At the DFT (PBEsol) level, Mg2Al3GaO8 (No. 166) shows an electron band mass of 0.35 m_0.

According to DFT (PBEsol), CsTlO2 (R-3m) has an electron band mass of 0.28 m_0.

At the r2SCAN+rVV10 level, Pb4SSe3 (No. 11) (remark: doubtful) shows an electron band mass of 0.15 m_0.

According to DFT (PBEsol), NaAgC2 (No. 123) has an electron band mass of 0.34 m_0.

At the r2SCAN+rVV10 level, a sheet of Mo3S3SeTe2 (Cm) (1 layer) (remark: doubtful) shows an electron band mass of 0.68 m_0.

According to vdW-DF-cx, a free-standing 2D crystal of CuP2BiSe6 (No. 148) (thickness 1 layer) has an electron band mass of 0.17 m_0.

According to DFT (r2SCAN), TlSbTeO6 (P312) has an electron band mass of 0.39 m_0.

At the AM05 level, RbLiH2Br4 (No. 23) shows an electron band mass of 0.40 m_0.

At the DFT (PBEsol) level, ZrTi2Pt2NiGe3 (No. 8) shows an electron band mass of 1.17 m_0.

At the MVS level, WMoSeTe3 (No. 31) shows an electron band mass of 0.66 m_0.

According to DFT (r2SCAN), a free-standing 2D crystal of SnZrO3 (No. 148) (number of layers: 3) has an electron band mass of 1.19 m_0.

According to rev-vdW-DF2, B3N2P (No. 119) has an electron band mass of 0.43 m_0.

At the GAM level, Cd4ZnTe5 (No. 82) shows an electron band mass of 0.07 m_0.

According to mBJ, Al2ZrO5 (No. 63) has an electron band mass of 4.00 m_0.

At the GAM level, BaMg2S3 (No. 71) shows an electron band mass of 0.49 m_0.

According to DFT (PBEsol), Cd6Zn6S9TeSe2 (No. 157) has an electron band mass of 0.12 m_0.

According to HSEsol, a free-standing 2D crystal of SnGeBi4Te8 (No. 10) (number of layers: 2) has an electron band mass of 0.10 m_0.

According to DFT (r2SCAN), germanium diiodide (GeI2) (No. 166) has an electron band mass of 0.31 m_0.

According to DFT-LDA, a free-standing 2D crystal of ScBi2SbTe6 (No. 6) (number of layers: 2) (remark: doubtful) has an electron band mass of 0.18 m_0.

At the DFT (r2SCAN) level, CsMgTlTe2 (No. 12) shows an electron band mass of 0.60 m_0.

According to r2SCAN+rVV10, a free-standing 2D crystal of MnPdO4 (No. 12) (thickness 1 layer) (remark: not the ground state; doubtful) has an electron band mass of 1.52 m_0.

According to HSE06+D3(BJ), GeBiTe3 (P-31m) (remark: doubtful) has an electron band mass of 0.19 m_0.

According to GLLB-SC, Mg4Ga2BiSbN8 (No. 6) has an electron band mass of 0.20 m_0.

At the DFT (PBEsol) level, Lu3ScC2F4 (No. 8) (remark: doubtful) shows an electron band mass of 0.49 m_0.